DFT results

With RPBE, we obtain for the (101) surface of CoRhGe2 [Pmn21] (remark: on the first side of (101), nearest to Co) a RPBE activation energy for H2* dissociation of 0.05 eV and a DFT-RPBE energy of side-by-side H2 dissociation products of -0.13 eV. With RPBE, we obtain for the (10-11) face of Li-Mg-Ni-Zn compound LiMgNiZn3 [R3m, no. 160] (remark: on the NiZn2 side of (10−11), next to Ni) a RPBE activation energy for H2* dissociation of 0.16 eV, a RPBE transition-state energy for H2 dissociation of 0.11 eV and a DFT-RPBE energy of side-by-side H2 dissociation products of -0.04 eV. Calculations on the (01-11) surface of Fe2Ga [P-3m1] with RPBE (remark: on (01−11), next to Fe) yield a RPBE activation energy for H2* dissociation of 0.04 eV, a RPBE transition-state energy for H2 dissociation of -0.08 eV and a DFT-RPBE energy of side-by-side H2 dissociation products of -0.39 eV.